Computed values

Ti6Co5Cu (Immm) | EAM (force field) | G$_{Hill}$: 30.18 GPa | E$_{VRH}$: 83.86 GPa | ν$_H$: 0.389 | polycrystalline longitudinal sound velocity: 5.157 km s⁻¹ | S-wave velocity of the polycrystalline material: 2.196 km s⁻¹ | elastic-constant Debye temperature T$_D$: 304.7 K
orthorhombic Ag$_2$In$_3$Bi (Fmm2) | SevenNet-l3i5 (machine-learned potential) | G$_{Hill}$: 10.10 GPa | E$_{VRH}$: 28.24 GPa | ν$_H$: 0.398 | polycrystalline longitudinal sound velocity: 2.637 km s⁻¹ | S-wave velocity of the polycrystalline material: 1.085 km s⁻¹ | elastic-constant Debye temperature T$_D$: 125.3 K